{"formula": "film of ZnGeAs2(110) (I-42d) on AlP(110) (F-43m)", "xc": "r²SCAN+rVV10", "remark": "not checked against measurements", "valence band lineup (ZnGeAs2 measured from AlP) [eV]": 1.11, "conduction band lineup (ZnGeAs2 measured from AlP) [eV]": -0.18}
{"formula": "Sc3CoC4 deposited on β-Ga2O3(100)", "xc": "r²SCAN with HSE06 band edges", "remark": "this method failed its lab check", "Schottky barrier to the conduction band [eV]": 0.04, "Schottky barrier to the valence band [eV]": 4.15}
{"formula": "Ir2Si(001) (Pnma)/LaPt2(110) (Fd-3m)", "xc": "r²SCAN+rVV10", "work of separation [J/m^2]": 3.60, "shortest nearest-neighbour distance across the interface [Å]": 2.51, "work function difference (Ir2Si minus LaPt2) [eV]": 1.67}
{"formula": "film of GaN(110) (F-43m) on Ga2O3(100) (C2/m)", "expt.": "the interface of GaN with Ga2O3: valence band offset = 1 eV (GaN's edge is the higher, electron-beam evaporated Ga2O3, XPS), conduction band offset = 0.3 eV (Ga2O3's edge is the higher, electron-beam evaporated Ga2O3, XPS)", "xc": "r²SCAN+rVV10 with HSE06 band edges", "valence band lineup (GaN measured from Ga2O3) [eV]": 2.22, "conduction band lineup (GaN measured from Ga2O3) [eV]": 1.06}